Calculated properties

BSe (No. 166), sheet, 4 ML by HSE06+D3(BJ) => IP 5.51 eV
InP (P42/mnm), (100) surface, 14.3 Å film by HSE06 => IP 5.70 eV [experiment: InP (F-43m): ionisation energy 5.65 eV ((100) face, cleaned and annealed surface, UV photoemission)]